{"formula": "amorphous InGaZnO4 cooled from the melt at 3 K/ps", "case": "Ga atom (neighbours O at 1.81, 1.83 and 1.89 Å; H at 1.65 Å; nearest metal Zn at 3.04 Å; 1.65 Å from the defect) at an O vacancy holding one H (charge +1; as H on metal; the missing O was bonded to 2 In and 1 Ga; nearest metals Ga at 1.9 Å, In at 2.0 Å, In at 2.4 Å, Ga at 3.3 Å and Zn at 3.4 Å)", "xc": "LAK ΔSCF on r²SCAN geometries", "remark": "not checked against measurements; a learned potential made the glass; without the cell's charged background, about 0.2 eV higher per unit of positive charge", "Ga 2p XPS binding energy shift vs. the mean over Ga atoms in the defect-free film [eV]": 0.26}
{"formula": "β-Ga2O3", "sg": "C2/m", "case": "C on O's site next to Cl on O's site, charge -1, on the O site with 4 Ga at 1.87 to 2.07 Å and the O site with 3 Ga at 1.84 to 1.94 Å, atom: Ga with 1 C at 1.95 Å, 4 O at 1.98 to 2.09 Å and 1 Cl at 2.50 Å, 1.9 Å from the defect", "xc": "HSE06 ΔSCF on r²SCAN geometries", "remark": "such values missed their lab check, which had only other elements", "gallium 2p core-electron binding energy minus its value at the same site in the defect-free lattice [eV]": -1.07, "Ga 2p core-level binding energy shift relative to the average over Ga sites in the perfect crystal [eV]": -1.12}